First-principles data

Compound  Symmetry  System  Theory  Remark  Result
beta-tin(IV) nitride  -  -  PBE  without LO-TO splitting  ω<sub>max</sub>(Γ) 733 cm^-1
matlockite-type SrFBr  P4/nmm  -2% uniaxial strain along [110]  PBE+D3(BJ)  -  conduction-band effective mass 0.33 mₑ